DFT results

Within r2SCAN+rVV10, Li2SeBr6 in #162 is found to have a calculated electronic band gap of a single layer of 2.85 eV and a calculated minimum vertical band gap of the free-standing layer of 2.88 eV.

HfNCl in #166 was studied in HSE06, where its calculated electronic band gap of a single layer equals 3.40 eV.